Crystal; Case; Method; Conduction band minimum below the vacuum level [eV]
VSe₂H; two-dimensional structure; HISS; 4.01